First-principles data

| Compound | Symmetry | System | Functional | Remark | Result |
|---|---|---|---|---|---|
| InGaZnO4 in a low-density amorphous state at 5.24 g/cm³ | - | Zn atom (bonded to 4 O at 1.94 to 2.02 Å), defect-free, quenched sample 2 | r²SCAN with semicore states | such values missed their lab check; a learned potential made the glass | electric quadrupole interaction constant C_Q(⁶⁷Zn) 55.6 MHz |
| model SiOCH: methylated a-SiO2, 2.8 Si-CH3 nm⁻², 1.4 OH nm⁻² | - | dimethylbis(methylcyclopentadienyl)hafnium adsorbed, 1.45 nm² cell | r²SCAN+rVV10 | one patch of a glass that a learned potential made; the slab may have a lower form | change in the cell's dipole moment on adsorption (positive if its positive end points outward) -0.03 e Å; zero-point energy (ZPE) contribution to the adsorption energy 0.03 eV; entropy of adsorption in the harmonic approximation at 250 °C and 1 bar -188 J/(mol K) |
| single Cu adatom on bare rutile TiO2(110) | - | unreacted with the surface | HSE06+D3(BJ)//r²SCAN+rVV10 | the same calculation in r2SCAN+rVV10 missed its lab check; the program warned about an electronic state; depends on the slab's thickness | atomic binding energy to the surface, referenced to the atom in vacuum (positive if bound) 1.45 eV |
| gaseous TiMeCl | - | name: chloro(methyl)titanium | CCSD(T)//ωB97X-D3(BJ) | not checked against measurements; a ground state's spin is unsure; spin-contaminated | adiabatic electron affinity 1.01 eV; anion VDE 1.05 eV |
| short-circuited metal-ferroelectric-metal capacitor of P4mm PbTiO3(001) with SrO-terminated SrRuO3(001) as the metal | - | 17 cation planes thick, ending in TiO2, cubic perovskite SrRuO3 strained to fit the film, abrupt single-domain model, with Al in place of all the outermost cations at its top interface, polarized toward the top interface | r²SCAN+rVV10 | not checked against measurements; carriers spilled into the film in r2SCAN+rVV10, so barriers and fields reflect a pinned band edge, not the interface | out-of-plane polarisation at the film centre normalised to the bulk value 85 % |
| gaseous triethylindium (InEt3) | - | C atom (bonded to 3 H and C; one of 3 alike), isolated molecule | r²SCAN+rVV10 | - | r(C-H) 1.09 Å; C–C bond length 1.53 Å |
| amorphous In-Ga-Zn oxide (In:Ga:Zn = 5:1:6) | - | O atom (bonded to 1 In and 3 Zn; 3.95 Å from the defect) at interstitial H (charge +1; as a hydroxyl; nearest metals Zn at 2.2 Å, Zn at 2.5 Å, In at 2.6 Å, In at 2.7 Å and Ga at 2.9 Å) | r2SCAN | such values missed their lab check; a learned potential made the glass | ¹⁷O NMR quadrupolar coupling parameter C_Q -2.48 MHz; asymmetry parameter η of the electric field gradient tensor 0.59 |
| the reaction ZnF* + H* → Zn* + HF* on Mo(110) | - | - | optB88-vdW//rev-vdW-DF2 | this method puts whole depositions too far uphill | reaction energy for separately adsorbed reactants and products 1.42 eV |
| the gas-phase dissociative electron attachment e⁻ + ZrCp(NH2)2 → ZrCp(NH2)⁻ + NH2 | - | - | PBE0-D3(BJ)//ωB97X-D3(BJ) | not checked against measurements; a ground state's spin is unsure | thermodynamic threshold (T = 0 K) 3.92 eV |
| gas-phase reaction Bi(tBu)Cl2 → BiCl2 + tBu | - | - | ωB97M-V//PBE0-D3(BJ) | not checked against measurements | bond dissociation enthalpy at 298 K 185.7 kJ/mol; ΔrG (298 K, 1 bar) 127 kJ/mol; ΔrG (500 K, 1 bar) 87 kJ/mol; ΔrG (700 K, 1 bar) 47 kJ/mol |
| gas-phase ligand exchange SiH3N(CH3)2 + AlH3 → SiH4 + AlH2(N(CH3)2) | - | - | ωB97X-D3(BJ) | - | entropy of the singlet transition state relative to the separated reactants at 298 K and 1 bar -170.1 J/(mol K); zero-point energy correction to the activation enthalpy from separated reactants (singlet pathway) 14.5 kJ/mol |
| clean Ru(0001) | - | reaction Ta(NMe2)5 → C10H29N5Ta* + H* (by C-H scission; Ta(NMe2)5 = pentakis(dimethylamido)tantalum) at a full inhibitor layer of bis(dimethylamino)dimethylsilane (bound by SiMe2(NMe2)2 → SiC6H17N2* + ½ H2; 1.9 per nm²), less one molecule per cell,, 1.57 nm² cell | optB88-vdW//r²SCAN+rVV10 | not checked against measurements | energy of the transition state with respect to the separated reactants -0.76 eV; activation energy Ea referenced to the adsorbed state 0.65 eV; TS energy on the inhibited surface relative to that on the uninhibited surface, each at its best site 0.55 eV; energy of the adsorbed products relative to the separated reactants -1.23 eV |
| a-Al2O3 (7.2 OH/nm²) | - | reaction O-H* + MoF6 → O-MoF5* + HF at a full inhibitor layer of bis(dimethylamino)dimethylsilane (bound by SiMe2(NMe2)2 + H* → SiC4H12N* + C2H7N; 1.8 per nm²), less one molecule per cell,, 1.11 nm² cell, gas at 10 Pa | transition-state theory on HSE06-D3(BJ)//r²SCAN+rVV10 | not checked against measurements; one patch of a glass that a learned potential made; the slab has a lower form; with estimated vibrations | Arrhenius Ea of the reaction from the adsorbed state at 400 °C 0.56 eV; log10(k/s⁻¹) from the adsorbed state at 400 °C 9.0; base-10 logarithm of the reverse rate coefficient in s⁻¹ at 400 °C 3.1; base-10 logarithm of the reactive sticking coefficient, 400 °C -1.3 |
| (110) surface of germanium with every outermost atom terminated by a single hydrogen atom | - | etch step (*Ge)(*GeH)2GeF + H2O(g) → (*Ge)(*GeH)GeF(OH) + *GeH2 (H2O breaking the Ge-Ge chain bond), 1.36 nm² cell | rev-vdW-DF2//r²SCAN+rVV10 | r2SCAN+rVV10 missed its lab check on barriers | forward barrier from the adsorbed state 1.88 eV; energy of the transition state with respect to the infinitely separated reactants 1.60 eV; reverse barrier 0.80 eV |
| free-standing (010) slab of polar orthorhombic (Pca21) HfO2 with 6 cation layers | - | polar axis c, with 1 × (O replaced by 2 F) on each face per 26 Å² cell | one-shot HSE06 on r²SCAN+rVV10 orbitals and geometries | not checked against measurements | specific surface energy (mean of both faces, relative to the crystal and free HF and H2O at 0 K) 0.4 J/m²; formation energy relative to bulk monoclinic P21/c and gas-phase HF and H2O at 0 K 182.6 meV per cation; total energy of the corresponding bulk phase relative to the bulk m-phase (P21/c) 71.9 meV per cation; reaction energy relative to the bare film per O replaced by 2 F, consuming HF and releasing H2O (negative if favorable) -2.513 eV; ionization potential change ΔI compared with the bare slab (bulk valence band top to vacuum level, both faces averaged) 1.23 eV |
| w-AlN:Sc with Sc at 45.8% of cation sites | - | stress-free, one quasi-random Al26Sc22N48 cell, single domain | PBEsol | functionals disagree widely | e33 piezoelectric coefficient 4.01 C/m² |
| unsupported 8-cation-layer ZrO2 (100) slab cleaved from the tetragonal P42/nmc phase | - | indexed on a 3.6 × 3.6 × 5.2 Å cell, with 1 HF taken up on each face per 37 Å² cell | LDA on r²SCAN+rVV10 geometries | not checked against measurements; rough, as the bare film leaves this phase | adsorption energy per HF relative to the bare film (negative if favorable) -2.155 eV |
| Ni-site Al in the asymmetrical (1 -4 1)/(-11 -4 5) GB (Σ27, 35.4°) of NiAl with the CsCl structure | - | lowest arrangement found, 7.66 antisite atoms per nm² | PBEsol + Landauer transport | the same calculation in r2SCAN missed its lab check on pure metals' clean boundaries; may depend on the cell's size | area-normalized resistance 1.16 fΩ m²; mean probability of electron backscattering into the (1 -4 1) grain for incidence from that grain 53.6 %; mean probability of electron backscattering into the (-11 -4 5) grain for incidence from that grain 54.7 %; Landauer G/A 0.4674 ×10¹⁵ S/m² |
| the gas-phase dissociation SiMe(OEt) → SiMe + OEt | - | - | CCSD(T)//ωB97X-D3(BJ) | not checked against measurements; a structure keeps a stray imaginary mode | bond dissociation energy (BDE) at 0 K 4.76 eV |
| the reaction SiHF3* → SiF3* + H* on Si-terminated PtSi(011) (axes b < a < c) | - | - | harmonic transition-state theory on r²SCAN+rVV10//rev-vdW-DF2 | the same calculation in rev-vdW-DF2 missed its lab check on barriers | log₁₀ of the forward rate constant kf (s⁻¹) at 200 °C 8.7; log₁₀ of the forward rate constant kf (s⁻¹) at 300 °C 9.2; log₁₀ of the forward rate constant kf (s⁻¹) at 400 °C 9.6; log10 of the reverse reaction rate per site in s⁻¹ at unit coverages and 300 °C -2.7; common logarithm of the reaction probability per molecule striking the surface from the gas at 300 °C -3.9 |
| 4H-SiC(000-1) with bilayer-height steps and H termination away from the reaction site | - | reaction C3H8(g) → CH(CH3)2* + H* (dissociative adsorption) at two neighbouring atoms of a step's edge (bare Si and bare Si), 2.62 nm² cell | rev-vdW-DF2//r²SCAN+rVV10 | r2SCAN+rVV10 missed its lab check on barriers; a spin crossing wasn't calculated | reverse barrier 2.89 eV |
| H-covered W(110) at a coverage of 10.6 H atoms/nm², starting from the clean surface | - | 0.85 nm² cell | r²SCAN+rVV10 | - | total number of ruptured back bonds in the cell 0.0 |
| tetragonal IrO2 | P4_2/mnm | rutile-type structure, in tension along [100], other stresses relaxed | RPBE | not checked against measurements | nominal tensile strain at the stress maximum 27.5 % |
| amorphous Ga-Zn oxide (Ga:Zn = 1:1) | - | O atom (neighbours Zn at 1.91 Å (which has 2 O), Zn at 2.00 Å (4 O), Zn at 2.03 Å (5 O), Zn at 2.05 Å (4 O); 3.24 Å from the defect) at an O vacancy holding one H (charge 0; as H on metal; the missing O was bonded to 2 Ga and 2 Zn; nearest metals Zn at 1.9 Å, Ga at 2.1 Å, Ga at 2.1 Å, Zn at 2.3 Å and Zn at 3.2 Å) | HSE06 on r²SCAN geometries | a learned potential made the glass; this form is never the stable one in HSE06 | s-projected atomic spin population (PAW sphere) 0.004 electrons; α minus β p-electron population in the atom's PAW sphere 0.055 electrons |
| regular O atom near the a-HfO2/a-InGaZnO4 interface | - | 1.4 Å into the amorphous InGaZnO4 from interface 1, total charge +1, reaction: O-H → H on another O, sought towards the channel's middle | r²SCAN + transition-state theory with a kT/h prefactor | one path at one site in one model; the products have a lower arrangement; not checked against measurements | log10(k_rev/s⁻¹) with zero-point energy correction at 125 °C 10.9; log10(k_rev/s⁻¹) with zero-point energy correction at 400 °C 12.0 |
| Si(100)-(2×1) with two Cl per dimer, one on each dimer atom | - | BCl3 adsorbed, 1.18 nm² cell, gas at 10 Pa | transition-state theory on rev-vdW-DF2//r²SCAN+rVV10 | not checked against measurements | log10(θ) at adsorption-desorption equilibrium for the intact molecule, 250 °C, reactions ignored -9.8 |
| the gas-phase ion-pair formation e⁻ + NbS2 → NbS⁺ + S⁻ + e⁻ | - | - | B2GP-PLYP-D3(BJ)//ωB97X-D3(BJ) | not checked against measurements; spin-contaminated | thermodynamic threshold (T = 0 K) 10.43 eV |
| B2H6 on a-Si3N4 with 4.3 NH2 and 4.3 NH per nm² | - | coverage 0.86 per nm², reacted: 1 of its B on 1 N, rearranged, and in the adsorbate 1 B-H bond opened | rev-vdW-DF2//r²SCAN+rVV10 | not checked against measurements; one small patch, and a learned potential made the glass; the surface is metastable, as it has a lower form; other products may be lower | energy of reactive adsorption from the gas phase, negative for exothermic adsorption -0.97 eV |
| gaseous ZnEt2(NCMe)⁺ | - | doublet, cation of: (acetonitrile)diethylzinc | ωB97X-D3(BJ) | - | zero-point energy correction 4.764 eV |
| surface reaction H2O_ad → OH_ad + H_ad on Si-terminated CoSi2(111) in the presence of 10.8 coadsorbed O per nm² | - | 1.12 nm² cell | harmonic transition-state theory on rev-vdW-DF2 | this method missed its lab check on clean surfaces' barriers; the layer has a lower arrangement that the search missed; the barrier may be too high, as the path starts above the reactants' lowest state; the surface itself rearranges; counts from the reactant's rearranged layer; the top may be too high, as its layer is in a higher form than the reactant's; may include a further rebuilding of the surface; may be too fast, as any rise to the separated fragments isn't counted | log₁₀ of the reaction probability per gas-surface collision at 300 °C, without blocking by the layer -9.9 |
| rhombohedral LiNbO3 | R3c | chlorine at an interstitial site | HSE06 | this charge state isn't settled | d_min(Cl–Li), q = -1 2.13 Å |
| gas-phase dissociation ZrCl2(OiPr)⁺ → ZrCl2⁺ + OiPr | - | - | ωB97M-V//ωB97X-D3(BJ) | not checked against measurements | E_diss at 0 K 5.53 eV |